Calculations on orthorhombic Rh$_3$Al$_{16}$ [Ccce, no. 68] with DFT (r2SCAN) yield a mean Bader charge (Rh) of -4.98 e and a mean Bader charge (Al) of 0.93 e. With DFT (r2SCAN), we obtain for tetragonal ordered Rb$_{0.5}$K$_{0.5}$ClF [I4mm, no. 107] a mean Bader charge (Rb) of 0.89 e, a mean Bader charge (K) of 0.89 e, a mean Bader charge (Cl) of -0.09 e and a mean Bader charge (F) of -0.80 e. Calculations on Fe3Zn4 [I4/mmm] with DFT (r2SCAN) yield a mean Bader charge (Fe) of 0.09 e and a mean Bader charge (Zn) of -0.07 e. With r2SCAN+rVV10, we obtain for Ca2LaScSe4 [P2/m] a mean Bader charge (Ca) of 1.43 e, a mean Bader charge (La) of 1.60 e, a mean Bader charge (Sc) of 1.63 e and a mean Bader charge (Se) of -1.52 e. With DFT (r2SCAN), we obtain for orthorhombic Y$_2$Co$_2$SnC [Immm, no. 71] a mean Bader charge (Y) of 1.72 e, a mean Bader charge (Co) of -0.67 e, a mean Bader charge (Sn) of -0.65 e and a mean Bader charge (C) of -1.45 e. With r2SCAN+U+rVV10, we obtain for monoclinic Cs$_4$MnCl$_6$ [Cc, no. 9] a mean Bader charge (Cs) of 0.86 e, a mean Bader charge (Mn) of 1.36 e and a mean Bader charge (Cl) of -0.80 e. With r2SCAN+rVV10, we obtain for monoclinic Y$_2$NICl$_2$ [C2/m, no. 12] a mean Bader charge (Y) of 2.04 e, a mean Bader charge (N) of -1.86 e, a mean Bader charge (I) of -0.68 e and a mean Bader charge (Cl) of -0.77 e. With DFT (r2SCAN), we obtain for orthorhombic Sc$_2$Os$_5$B$_4$ [Pbam, no. 55] a mean Bader charge (Sc) of 1.60 e, a mean Bader charge (Os) of -0.43 e and a mean Bader charge (B) of -0.27 e. Calculations on orthorhombic YRu$_2$Ge$_3$ [Cmcm, no. 63] with DFT (r2SCAN) yield a mean Bader charge (Y) of 1.72 e, a mean Bader charge (Ru) of -0.53 e and a mean Bader charge (Ge) of -0.22 e. With DFT (r2SCAN), we obtain for tetragonal Dy$_5$Ga$_3$ [I4/mcm, no. 140] a mean Bader charge (Dy) of 1.20 e and a mean Bader charge (Ga) of -2.00 e. Calculations on TaNb3C2As2 [P3m1] with DFT (r2SCAN) yield a mean Bader charge (Ta) of 1.64 e, a mean Bader charge (Nb) of 1.49 e, a mean Bader charge (C) of -1.90 e and a mean Bader charge (As) of -1.14 e. Calculations on hexagonal Ca$_2$PtAl$_3$ [P6$_3$/mmc, no. 194] with DFT (r2SCAN) yield a mean Bader charge (Ca) of 1.31 e, a mean Bader charge (Pt) of -3.56 e and a mean Bader charge (Al) of 0.31 e. Calculations on trigonal KTlTeF$_6$ [P$\bar{3}$1c, no. 163] with DFT (r2SCAN) yield a mean Bader charge (K) of 0.91 e, a mean Bader charge (Tl) of 0.91 e, a mean Bader charge (Te) of 2.74 e and a mean Bader charge (F) of -0.76 e. With DFT (r2SCAN), we obtain for monoclinic FeNb$_2$Se$_4$ [C2/m, no. 12] a mean Bader charge (Fe) of 0.95 e, a mean Bader charge (Nb) of 1.34 e and a mean Bader charge (Se) of -0.91 e. With r2SCAN+U+rVV10, we obtain for triclinic TlSrFe$_2$Br$_8$ [P1, no. 1] a mean Bader charge (Tl) of 0.73 e, a mean Bader charge (Sr) of 1.60 e, a mean Bader charge (Fe) of 1.31 e and a mean Bader charge (Br) of -0.62 e. Calculations on Ti4CrPd3 [P4/mmm] with DFT (r2SCAN) yield a mean Bader charge (Ti) of 1.21 e, a mean Bader charge (Cr) of -0.97 e and a mean Bader charge (Pd) of -1.29 e.